crystal, space group, system, functional, remark, result
HZO (HfZrO4), "Pc, no. 7", "complex of a Si dopant on a Hf site and a W dopant on a Hf site (Si(Hf)–W(Hf)), polar orthorhombic phase, Hf and Zr in alternate (001) planes, charge -1, spin 3/2, about C1 symmetry, nucleus: Si with 4 O at 1.65 to 1.68 Å, part of the defect, 3.91 Å from the atom with the most spin", HSE06, -, net spin on the atom (in its Voronoi cell) 0.001 electrons
zinc orthostannate (Zn2SnO4), "P4122, no. 91", Au at an interstitial site (Au(i)), G₀W₀@r2SCAN + r2SCAN relaxation energies, "a lower state may be missing; the guest may have taken a host atom's site; spin-orbit coupling matters here, and is left out; less sure for a partly filled d or f shell; an unsure finite-size correction; the host's gap may be too narrow; not converged with the cell's size; not checked against measurements", transition level above valence band (+4/+3) 0.80 eV
aqueous ligand exchange [V(H2O)6]³⁺ + C2O4²⁻ → [V(C2O4)(H2O)4]⁺ + 2 H2O, -, "ligand, in any protonation state: oxalate", r2SCAN-D4/SMD//B3LYP-D4 with no outer waters, the same calculation in ωB97M-V/SMD missed its lab check; the method's mean absolute error on like measurements is 10.1 log units, log10 of the binding constant at 25 °C 26.8
Mo(NH)(PF3)* → Mo(PF3)* + NH* on the Mo/N-terminated β-Mo2N(001) surface, -, -, harmonic transition-state theory on RPBE//rev-vdW-DF2, "close to its periodic image, so may depend on the cell's size; only an estimate, as no saddle converged", "log10 of the forward rate constant in s⁻¹ (200 °C) 10.4; log10 of the forward rate constant in s⁻¹ (300 °C) 11.0; log10 of the forward rate constant in s⁻¹ (400 °C) 11.4; log10 of the backward rate constant in s⁻¹ (300 °C, per site at unit coverages) 11.9"
gas-phase protolysis Ni(CH2CHCH2)Cp + HBr → Ni(CH2CHCH2)Br + CpH, -, -, ωB97X-D3(BJ), -, Ni-C distance (reacting bond in the first reactant) 2.08 Å; Ni-C Mayer bond order (reacting bond in the first reactant) 1.74; Hirshfeld charge on the Ni in the first reactant 0.10 e; H-Br distance (reacting bond in the second reactant) 1.42 Å; H-Br Mayer bond order (reacting bond in the second reactant) 0.99
"Ir(111), with a quarter layer of O in fcc hollows (2×2)", -, "C atom (in CO; bonded to O, and to Ir of the surface) of reacted Cr(CO)6 (split into C4CrO4 (on Ir), CO2 (with O from the slab, with no bond to the surface) and CO (on Ir)), coverage 0.98 per nm²", PBEsol ΔSCF on r2SCAN+rVV10 geometries, not checked against measurements; other products may be lower, "core-level C 1s binding-energy shift (relative to C bonded to O and Cr in gaseous Cr(CO)6, after adding the adsorbate-free surface's work function) -1.68 eV"
AlAs4In3, "P-43m, no. 215", "Au at an interstitial site (Au(i)), an ordered alloy, in the growth that favours it most, with chemical potentials relative to the elements of 0 eV for Au", r2SCAN+rVV10 with HSE06 band edges + a hydrogenic model with r2SCAN's band mass, a lower state may be missing; not checked against measurements, formation energy with Fermi level at valence band top (charge 0) 2.04 eV
"I-covered ZrN(100) at a coverage of 9.5 I atoms/nm², starting from the clean surface", -, "removal of one surface atom as ZrI4(g), 0.84 nm² cell", r2SCAN+rVV10, not checked against measurements; an upper bound, "removal energy (at the easiest site found, with any ligands taken from the surface) -0.39 eV"
"amorphous multicomponent oxide with In, Ga and Zn cations in a mole ratio of 1:4:1", -, "In atom (bonded to 6 O; 3.21 Å from the defect) at interstitial H (charge -1; as a hydroxyl; nearest metals Ga at 2.5 Å, In at 2.7 Å, In at 2.8 Å, In at 3.2 Å and Ga at 3.2 Å)", HSE06 on r2SCAN geometries, "such values missed their lab check, which had only other elements; a learned potential made the glass; metals trap two of the electrons, and in HSE06 such forms are almost never as stable as charge +1", quadrupole coupling C_Q of ¹¹⁵In 228 MHz
polar o-ZrO2 with 6.25% of the cations replaced by Sn, -, "(001) film at +2% biaxial strain, one quasi-random Zr30Sn2O64 cell", r2SCAN+rVV10, not checked against measurements, calculated band gap (counting any defect levels) 4.23 eV
P42/nmc-phase HfO2 whose cation sites are 6.25% Al and whose anion sites are 3.12% H, -, "stress-free, one quasi-random Hf30Al2O62H2 cell", HSE06, "not checked against measurements; the tetragonal cell is distorted, and is tetragonal only on average", shortest edge of the pseudocubic cell 5.041 Å; middle edge of the pseudocubic cell 5.057 Å; longest edge of the pseudocubic cell 5.210 Å
Zn monomer at a close-packed step on Au(100), -, -, RPBE, the same calculation in r2SCAN+rVV10 missed its lab check on metal adatoms, "adsorption energy at the step's foot, from the free atom (negative if bound) -1.168 eV"